First-principles data

Task: estimate the GGA-PBEsol result for Co1 Ga1 Zr4 (space group #97) (remark: doubtful: the cell and its end members may not have kept one structure).
Answer: ΔE_mix vs. I4/mcm Zr2Co and I4/mcm Zr2Ga 45.52 meV/atom